Simulation summary

DFT-HSE06 run on Ga2Si2O7 (C2/c) finished: formation energy = -2.45 eV/atom
DFT-PBEsol run on Ta9C5 (R-3m) finished: formation energy = -0.65 eV/atom
DFT-r2SCAN run on ordered HgAs1.5P0.5 (P212121, orthorhombic) finished: formation energy = 0.03 eV/atom
DFT-r2SCAN run on Ca6MgNiPt (Immm) finished: formation energy = -0.30 eV/atom